Computed values

low-density a-InGaZnO$_{4}$ (ρ = 4.75 g/cm³), O atom (bonded to 2 In and 2 Zn at 1.96 to 2.24 Å), defect-free, quenched sample 7 by HSE06 on r²SCAN geometries (remark: such values missed their lab check; a learned potential made the glass) → ¹⁷O quadrupole coupling constant (C_Q) 2.11 MHz